Simulation summary

PBEsol predicts that Ti4Ru3Cu in Pmmm has a formation enthalpy of -0.57 eV per atom.
LDA gives cubic CoIr<sub>7</sub> in Fm-3m (remark: doubtful) a formation enthalpy of 0.03 eV per atom.
SevenNet-0 (machine-learned potential) gives trigonal Ca<sub>2</sub>MgTe<sub>3</sub> in P-3m1 a formation enthalpy of -1.37 eV per atom.
PBEsol predicts that triclinic MgCdGe<sub>2</sub>Bi<sub>3</sub>As in P1 has a formation enthalpy of 0.08 eV per atom.
LDA predicts that Cs2Na2HgSb2 in R-3m has a formation enthalpy of -0.44 eV per atom.
PBEsol gives rhombohedral Pb<sub>5</sub>SSe<sub>2</sub>Te<sub>2</sub> in R3m a formation enthalpy of -0.47 eV per atom.
r²SCAN predicts that tetragonal In<sub>4</sub>NAs<sub>2</sub>Bi in I-4 has a formation enthalpy of -0.10 eV per atom.
HSE06 predicts that Ca2PtSe in P4/mmm (remark: doubtful: it includes the strain energy of another functional's geometry) has a formation enthalpy of -1.40 eV per atom.
r²SCAN gives tetragonal Ca<sub>2</sub>SeF<sub>2</sub> in I4/mmm a formation enthalpy of -3.41 eV per atom.
r²SCAN gives Ti3Zn2In in P4/mmm a formation enthalpy of -0.22 eV per atom.
SevenNet-0 (machine-learned potential) predicts that cubic Ba<sub>2</sub>ZnSn in Fm-3m has a formation enthalpy of -0.47 eV per atom.
PET-OMAD-S (machine-learned potential) predicts that orthorhombic BaCaCuAg in Amm2 has a formation enthalpy of -0.09 eV per atom.
PET-OMat-S (machine-learned potential) predicts that MgRh2In in Fm-3m has a formation enthalpy of -0.53 eV per atom.
MACE-MPA-0 (machine-learned potential) predicts that orthorhombic InGa<sub>5</sub>NPAs<sub>4</sub> in Pmm2 has a formation enthalpy of -0.29 eV per atom.
LDA gives Sn2SSeTe2 in P3m1 a formation enthalpy of -0.22 eV per atom.
PET-OMat-S (machine-learned potential) predicts that InGa4As5 in I-4m2 has a formation enthalpy of -0.30 eV per atom.
r2SCAN+D3(BJ)-ATM predicts that BaSrAu4O4 in I-4m2 has a formation enthalpy of -1.26 eV per atom.
HSE06 predicts that tetragonal La<sub>3</sub>AuZn<sub>2</sub> in P4/mmm has a formation enthalpy of -0.49 eV per atom.
r²SCAN gives triclinic Ca<sub>2</sub>HfZrGe<sub>2</sub>O<sub>10</sub> in P-1 a formation enthalpy of -3.00 eV per atom.
PBEsol predicts that orthorhombic TaTiSi<sub>2</sub> in Amm2 has a formation enthalpy of -0.68 eV per atom.
MACE-MPA-0 (machine-learned potential) gives hexagonal Ni<sub>2</sub>SnSb in P-6m2 a formation enthalpy of -0.27 eV per atom.
LDA predicts that rhombohedral GaAl<sub>3</sub>P<sub>2</sub>Sb<sub>2</sub> in R3m has a formation enthalpy of -0.24 eV per atom.
HSE06 gives BaSrPdAg in Amm2 (remark: doubtful: it includes the strain energy of another functional's geometry) a formation enthalpy of -0.47 eV per atom.
LDA predicts that cubic double perovskite strontium aluminum tantalate has a formation enthalpy of -3.53 eV per atom.